{"compound": "GaAs", "space_group": "F-43m, no. 216", "system": "interstitial Ni at the core of the 30° Shockley partial dislocation with As core atoms, Burgers vector 1/6⟨112⟩, line along ⟨110⟩, glide plane (111), core structure: glide set, with its core atoms paired along the line, one defect per 16.0 Å of line", "method": "HSE06 on r²SCAN geometries", "remark": "not checked against measurements; includes the potential of a charged line, which depends on the cell", "(+1/-1) transition level above the bulk valence band maximum for the defect at the dislocation core [eV]": 0.19}
{"compound": "SiC", "space_group": "P63mc", "system": "interstitial Ni at the Si core of the basal 30° Shockley partial, 4H polytype, Burgers vector 1/3⟨1-100⟩, line along ⟨11-20⟩, glide plane (0001), core structure: glide set, with its core atoms paired along the line, one defect per 12.3 Å of line", "method": "DFT-r2SCAN", "remark": "not checked against measurements", "(+1/0) transition level above the bulk valence band maximum for the defect at the dislocation core [eV]": 1.01, "+1/0 charge-state transition energy in the bulk crystal, away from the dislocation, referenced to the bulk valence band edge [eV]": 0.23}
{"compound": "Si", "space_group": "Fd-3m, no. 227", "system": "Si vacancy in the core of the 30° partial dislocation of Shockley type, Burgers vector 1/6⟨112⟩, line along ⟨110⟩, glide plane (111), core structure: glide set, with its core atoms paired along the line, one defect per 15.4 Å of line", "method": "DFT-r2SCAN", "remark": "not checked against measurements", "+1/0 charge-state transition energy in the bulk crystal, away from the dislocation, referenced to the bulk valence band edge [eV]": 0.03, "0/-1 charge-state transition energy in the bulk crystal, away from the dislocation, referenced to the bulk valence band edge [eV]": 0.56, "-1/-2 charge-state transition energy in the bulk crystal, away from the dislocation, referenced to the bulk valence band edge [eV]": 0.70}